Computed values

IrBiSe (P213)
functional: DFT-r2SCAN
formation enthalpy: -0.32 eV atom⁻¹

BaSr$_2$Ag$_6$ (P6/mmm, No. 191), (10$\bar{1}$0) surface plane, 21.4 Å film
functional: DFT-r2SCAN
WF: 3.25 eV

Sr$_2$GeO$_4$ (Fddd, No. 70), (010) surface plane, 7.8 Å film
functional: OFR2
calculated VBM–CBM gap: 2.52 eV

Cs$_2$NbClI$_5$ (I4mm, No. 107), Te$_{\mathrm{Cl}}$, 1 in 4
functional: DFT (LDA)
remark: doubtful: it includes the strain energy of another functional's geometry
energy of substitution: 1.99 eV

RhCo$_2$Ni (I4/mmm, No. 139)
functional: PBEsol+DMFT
largest persistent d-electron local moment in the paramagnet: 0.972 μ_B
max. instantaneous d moment: 1.707 μ_B
QP mass enhancement: 2.317

Ta$_8$NiPt$_3$ (P422, No. 89)
functional: EAM (force field)
V/N: 17.2 Å^3/atom

CdZn$_2$SeTe$_2$ (I$\bar{4}$m2, No. 119), (100) surface plane, 8.6 Å film
functional: PBEsol+D3
electron affinity χ: 3.79 eV

ZrGe$_2$O$_6$ (P$\bar{3}$1m, No. 162)
functional: DFT-HSE06
formation enthalpy: -2.31 eV atom⁻¹

TaWMo (I4mm, No. 107)
functional: DFT-HSE06
remark: doubtful: it includes the strain energy of another functional's geometry
formation enthalpy: -0.17 eV atom⁻¹

KScSe$_2$ (R$\bar{3}$m, No. 166), neutral Se$_{\mathrm{i}}$, 28-atom cell, from the pure elements
functional: DFT-HSE06
remark: doubtful: it includes the strain energy of another functional's geometry
formation enthalpy: 1.92 eV

ordered In$_3$Te$_{0.5}$Se$_{1.5}$S$_2$ (P1, No. 1)
functional: DFT-PBEsol
DOS near E$_F$ (about ±0.4 eV): 0.199 states/eV per atom
excess enthalpy over a mechanical mixture of C2/m In$_3$Se$_2$S$_2$ and C2/m In$_3$Te$_2$S$_2$: 2.478 meV per atom

RuCoNiAl, (100) slab, about 7 Å thick, with Ir for the outermost Al
functional: DFT-PBEsol
net magnetic moment μ: 0.63 Bohr magnetons per atom